Task: estimate the r2SCAN+rVV10 result for pseudomorphic Al on Hf(0001) (2 monolayers) (remark: the slab's magnetism may be an artefact).
Answer: surface work function 4.59 eV, shortest adlayer–Hf(substrate) interatomic distance, first adlayer 2.97 Å and magnitude of the topmost atomic layer's Hirshfeld magnetic moment per atom (spin only) 0.00 Bohr magnetons

Task: estimate the r2SCAN on HSE06 geometries result for Si on N's site next to a vacancy of N in beta-Si3N4 in P63/m (charge -1, spin 1/2, on the N site with 3 Si at a mean 1.74 Å and the N site with 3 Si at a mean 1.74 Å, about C1 symmetry, nucleus: Si with 3 Si at 2.17 to 2.21 Å, part of the defect, 2.54 Å from the atom with the most spin) (remark: this charge is never the stable one).
Answer: ∫(ρ↑ − ρ↓) dV over the atom's Voronoi cell 0.088 electrons

Task: estimate the LAK on r2SCAN geometries result for a Ga atom (neighbours O at 1.85, 1.87 and 1.90 Å; nearest metal Ga at 2.90 Å; 1.52 Å from the defect) with the most spin in its sphere at an O vacancy (charge +1; the missing O was bonded to 1 In and 2 Ga; nearest metals Ga at 1.5 Å, Ga at 1.9 Å, In at 2.4 Å, Ga at 3.5 Å and Ga at 3.5 Å) in indium gallium oxide (amorphous, 1 In per 2 Ga) (remark: a learned potential made the glass; this form is never the stable one in HSE06).
Answer: l = 0 component of the spin population in the atom's PAW augmentation sphere 0.071 electrons, p contribution to the atom's net spin in its projector augmented-wave (PAW) sphere 0.081 electrons and net spin of d character in the atom's projector augmented-wave sphere 0.010 electrons

Q: What does rev-vdW-DF2 give for Rh(cyclo[C(CHCH3)CHCHCHCH])(chd) adsorbed on Rh(111) (chd: 1,3-cyclohexadiene)?
A: The Bader charge on the adsorbate (net) is -0.16 e, the ΔΦ (after minus before adsorption) at one adsorbate per 1.57 nm² is -1.20 eV and the maximum harmonic vibrational wavenumber of the adsorbate is 3048 cm^-1.

Task: estimate the scalar-relativistic r2SCAN result for a two-atom system of uncharged Ar and Tl in free space (lab energies for Tl on stationary Ar, classical scattering off the repulsive wall of the lowest electronic state found) (remark: not checked against measurements).
Answer: stopping cross section due to elastic nuclear collisions at 612 eV 798 eV Å², stopping cross section due to elastic nuclear collisions at 1835 eV 1440 eV Å², stopping cross section due to elastic nuclear collisions at 6116 eV 2580 eV Å² and stopping cross section due to elastic nuclear collisions at 18348 eV 3980 eV Å²

Q: What does HSE06 on r2SCAN geometries give for a Zn atom (bonded to 4 O at 1.92 to 2.16 Å) in amorphous In-Ga-Zn oxide (In:Ga:Zn = 2:1:1) (defect-free, quenched sample 2) (remark: such values missed their lab check; a learned potential made the glass; the sign means little, as η is near 1)?
A: The ⁶⁷Zn NQCC (C_Q) is -27.3 MHz.

Q: What does DFT-r2SCAN give for a-C:H (36% H) containing one added Cu atom (net charge +1, Fermi energy at midgap, cell average over ground-state sites) (remark: not checked against measurements; the glass is a bond-switching model; the glass settled further in some cells)?
A: The solution energy with respect to elemental bulk Cu is 2.16 eV and the dissolution energy with respect to a free Cu atom is -1.74 eV.

Task: estimate the r2SCAN+rVV10 result for a C atom (in C5H7O2; bonded to O and 2 C; one of 2 alike) of reacted acetylacetone (enol) (split into C5H7O2 (on Hf) and H (on O)) on pristine monoclinic HfO2(001) (0.95 nm⁻² coverage) (remark: the surface is metastable, as it has a lower form; other products may be lower).
Answer: bonded C–O distance 1.29 Å, shortest C–C bond length 1.39 Å, upper end of the C–C bond-length range 1.49 Å and z − z(top heavy atom of the adsorbate-free surface) 2.1 Å

Q: What does r2SCAN+rVV10 give for cubic rocksalt (B1) GaN with magnesium and titanium substituting 25% and 25% of the cations, respectively (0 GPa, Ga24Mg12Ti12N48 quasirandom supercell, single configuration)?
A: The Bader charge of Ga (average) is 1.73 e, the Bader charge of Ti (average) is 2.09 e, the Bader charge of Mg (average) is 1.72 e and the Bader charge of N (average) is -1.82 e.

Task: estimate the PBE0-D3(BJ)//ωB97X-D3(BJ) result for gaseous Hf(OH)⁺ (singlet, cation of: hydroxohafnium).
Answer: ΔE(singlet → triplet) excluding zero-point energy 0.25 eV

Q: What does RPBE give for Mo_3 cluster adsorbed on Al(111) (lowest-energy geometry found, no chemical reaction with the support) (remark: the same calculation in r2SCAN+rVV10 missed its lab check; rests on an intact structure that is metastable against reacting with the surface)?
A: The average adatom–adatom binding energy per atom of the cluster, isolated-adatom reference (positive = attractive) is 1.22 eV, the single-atom removal energy, referenced to an isolated adatom on the surface is 1.86 eV, the formation energy per metal atom (reference: bulk metal) is 1.78 eV and the cohesive energy per atom of the adsorbed cluster, including its bonding to the surface, vs. free atoms (positive = bound) is 3.88 eV.

Task: estimate the transition-state theory on RPBE//r2SCAN+rVV10 result for the reaction O-SiH(NMe2)2* → O-SiH(NMeCH2)* + HNMe2 (hydrogen transfer between ligands; following O-H* + SiH(NMe2)3 → O-SiH(NMe2)2* + HNMe2; the grafted Si is bonded to one O of the surface) on α-cristobalite SiO2(101) with 4.9 single silanols per nm² (1.63 nm² cell) (remark: not checked against measurements; a lower path may exist).
Answer: log10 k (k in s⁻¹) at 100 °C -20.4, log10 k (k in s⁻¹) at 200 °C -13.4, log10 k (k in s⁻¹) at 300 °C -8.9 and log10 k (k in s⁻¹) at 400 °C -5.7